formula  system  functional  remark  In 3d5/2 relative binding energy (substrate line set to zero) [eV]
bixbyite-phase In2O3(111) after hydroxylation, with 3.4 OH/nm² in bridging positions  surface In atom (bonded to 5 O, and to O of the adsorbate; 1.4 Å below the adsorbate-free surface's top heavy atom; one of 2 alike) beside the adsorbed product of the step OH* + HCOOH → O2CH* + H2O, coverage 0.56 per nm²  HSE06 ΔSCF on r²SCAN+rVV10 geometries  the product may have lower forms  0.14